First-principles data

crystal; case; theory; shortest Cl–W distance between the molecule and the surface (Cl in the molecule, W in the surface) [Å]; height of the precursor Mo atom above the topmost heavy atom of the undisturbed layer [Å]; total Bader charge of the adsorbed molecule [e]
bare W(110); "MoCl5 adsorbed on a full inhibitor layer of butanoic acid (bound by nPrCOOH → C4H7O* + O* + ½ H2; 4.0 per nm²), 1.48 nm² cell"; r2SCAN+rVV10; 2.54; -1.8; -0.93